Simulation summary

H3PO4-aided aqueous reaction of water with the SiO2 model cluster Si(OSiH3)2F-OSiH3 that breaks the Si–O bond, 3 additional explicit H₂O, etchant at 1 mol L⁻¹, associative reaction path by ωB97M-V/SMD//B3LYP-D4 (remark: this method missed its lab check) => Gibbs free energy of the third intermediate (adduct) relative to the separated reactants at 25 °C 55.7 kJ/mol
gaseous SeHMe, name: hydrido(methyl)selenium by G0W0@ωB97X-D3(BJ)//ωB97X-D3(BJ) (remark: not checked against measurements) => binding energy of the occupied level numbered 5 from the HOMO, degenerate sets counted once 20.9 eV, binding energy of the occupied level numbered 6 from the HOMO, degenerate sets counted once 24.1 eV
SiO2/Si(001) (biaxial strain: 1.5%, compressive), Si dangling bond (backed by three Si) (charge -1; 0.5 Å into the Si from the interface; nearest its centre are Si at 0.0 Å, Si at 2.4 Å and Si at 2.4 Å) in a stack by PBEsol on HSE06 geometries (remark: atoms' shifts narrowly missed their lab check; one small model of the interface) => initial-state contribution to the defect-induced Si 2p binding-energy shift of an atom 3.6 Å from the defect's center -0.27 eV, mean initial-state Si 2p core-level shift (CLS) in binding energy due to the defect for 2 atoms at 3.7 Å from its centre -0.40 eV, mean initial-state Si 2p core-level shift (CLS) in binding energy due to the defect for 3 atoms at 3.9 Å from its centre -0.37 eV, mean initial-state O 1s core-level shift (CLS) in binding energy due to the defect for 2 atoms at 4.0 Å from its centre -0.29 eV, initial-state contribution to the defect-induced Si 2p binding-energy shift of an atom 4.0 Å from the defect's center -0.38 eV, initial-state contribution to the defect-induced O 1s binding-energy shift of an atom 4.1 Å from the defect's center -0.33 eV
silicon carbide (space group No. 216), N_Si at the Si core of the 90° Shockley partial dislocation, Burgers vector 1/6⟨112⟩, line along ⟨110⟩, glide plane (111), core structure: glide set, with the double-period reconstruction, one defect per 12.3 Å of line by HSE06 on r2SCAN geometries (remark: the same calculation in r2SCAN missed its lab check in Si; the core shifts or is rebuilt, so it depends on the defects' spacing) => dislocation binding energy of the defect with charge +1, positive if attractive 2.77 eV, dislocation binding energy of the defect with charge 0, positive if attractive 3.42 eV
single H2O molecule + free-standing monolayer h-BN with a 4-atom pore (an N and its three first neighbours missing) and 6 rim atoms each terminated by one H by transition-state theory on RPBE-D3(0) on r2SCAN+rVV10 geometries (remark: not checked against measurements; rough, by a factor of ten or more; no tunnelling) => base-10 logarithm of the membrane-crossing rate per opening in s⁻¹ from the gas phase at 1 bar and 25 °C -6.8, base-10 logarithm of the membrane-crossing rate per opening in s⁻¹ from the gas phase at 1 bar and 400 °C -0.5
RuSi (space group Pm-3m), Li migration by the vacancy mechanism, on Ru's site, paired with a vacancy of Ru by DFT-r2SCAN (remark: this method missed its lab check; an upper bound; sensitive to the numerical settings) => activation energy of diffusion at a fixed vacancy concentration 3.87 eV
rhodium aluminide (space group No. 221), Ga diffusion via vacancies, replacing rhodium, with a rhodium-site vacancy as its partner by DFT-r2SCAN => QTAIM (Bader) net atomic charge of Ga at the saddle point -0.85 e, transition-state gallium magnetic moment 0 Bohr magnetons, relaxation volume ΔV_rel at the transition state 7.0 Å³, closest Ga-Al contact in the saddle-point configuration 2.62 Å, closest Ga-Rh contact in the saddle-point configuration 2.85 Å
Si vacancy on the Si-terminated (001) surface of C11b WSi2, ideal bulk truncation, energetically most favorable termination by RPBE (remark: the same calculation in r2SCAN missed its lab check on pure metals' adatoms; this ideal face wouldn't be stable in equilibrium) => saddle-point energy for migration relative to the initial site 0.71 eV
silicon nitride, N recoil, β-Si3N4-type, C3-axis site, 3 Si neighbours, 182-atom cell, 0 K, knock-on launched along four-index [-0.96 1 -0.04 0.97], 15° off the nearest bond, miss distance 0.5 Å to the Si atom 1.7 Å ahead, single run at 42.8 eV recoil energy by r2SCAN molecular dynamics => recoil atom kinetic energy after 292.66 fs 0.13 eV, recoil atom kinetic energy after 440.45 fs 0.34 eV
a-InGaZnO (In:Ga:Zn = 1:2:1), O atom (neighbours Ga at 1.80 Å (which has 4 O), Zn at 1.96 Å (4 O), In at 2.13 Å (5 O); 3.04 Å from the defect) at interstitial H (charge -1; as H on metal; nearest metals In at 1.7 Å, Ga at 2.5 Å, Ga at 3.1 Å, Ga at 3.1 Å and In at 3.2 Å) by DFT-r2SCAN (remark: not checked against measurements; a learned potential made the glass; usually not the lowest form at this charge; without the cell's charged background, about 0.2 eV higher per unit of positive charge; with the core hole its sign may differ) => initial-state contribution to the O 1s binding energy shift from the average over O atoms in the defect-free film -0.37 eV, initial-state contribution to the O 1s binding energy shift, referenced to the same atom with no defect present -0.49 eV
the reaction Zr(Cp)* + H* → Zr* + CpH* on Al-terminated D023-ZrAl3(110) by r2SCAN+rVV10//rev-vdW-DF2 (remark: this method puts whole depositions too far uphill) => surface reaction energy ΔE, each adsorbate in its own cell 2.34 eV
α-cristobalite SiO2(101) with 4.9 single silanols per nm², reaction O-SiH2(SiH3)* + H2O → O-SiH2(OH)* + SiH4 (co-reactant's ligand exchange; following O-H* + Si3H8 → O-SiH2(SiH3)* + SiH4; the grafted Si is bonded to one O of the surface), 1.63 nm² cell by HSE06-D3(BJ)//r2SCAN+rVV10 => computed thin-slab band gap including surface states before the reaction 6.36 eV, position of the slab's highest filled level on the vacuum scale prior to the reaction step -7.66 eV, energy of the slab's lowest unoccupied state relative to the vacuum level before reaction -1.30 eV, computed HOMO–LUMO gap of the thin slab at the TS (including surface states) 4.38 eV, computed thin-slab Eg including surface states after reaction and desorption of any gaseous byproduct 7.53 eV, post-reaction HOMO level of the slab relative to E_vac (any gaseous by-product removed) -8.80 eV
BAs (F-43m) with Ge on 3.12% of the B sites (1.1×10²¹ cm⁻³), periodic array of neutral dopants, at the undoped r2SCAN lattice, no spin-orbit coupling by HSE06 on r2SCAN geometries (remark: not checked against measurements) => electron Fermi energy (EF − Ec) from the unperturbed host band structure at the same carrier concentration 0.307 eV, Fermi-level DOS of the undoped crystal in the rigid-band approximation (RBA) at the same electron density n 6.7e+21 per eV per cm³
o-hafnia (space group No. 29), nearest-neighbor Zr_Hf–F_O pair, lowest-energy configuration for each charge state by DFT-r2SCAN (remark: the supercell may bias an open shell's anisotropy; not checked against measurements) => minimum principal component of the elastic dipole tensor for q = 0 (positive = expansive) 1.4 eV, P2 (q = 0), elastic dipole tensor eigenvalue with P1 ≤ P2 ≤ P3 (positive for expansion) 4.5 eV, largest principal value of the elastic dipole tensor in charge state 0 (positive for lattice expansion) 9.4 eV
amorphous In-Ga-Zn oxide (In:Ga:Zn = 1:1:4), O atom (bonded to 1 In, 1 Ga and 1 Zn; 3.24 Å from the defect) at an O vacancy holding two H (charge +2; as one H on metal and a hydroxyl; the missing O was bonded to 1 In, 1 Ga and 2 Zn; nearest metals Ga at 1.9 Å, Zn at 2.0 Å, In at 2.6 Å, Ga at 3.3 Å and Zn at 3.5 Å) by DFT-r2SCAN (remark: such values missed their lab check; a learned potential made the glass; the structure isn't a minimum in HSE06) => ¹⁷O C_Q 4.94 MHz, η (EFG) 0.52
single Pd atom adsorbed at a close-packed step of Au(100) by DFT-PBEsol => step attachment energy at the ascending step edge, relative to the terrace (negative if bound to the step) -0.239 eV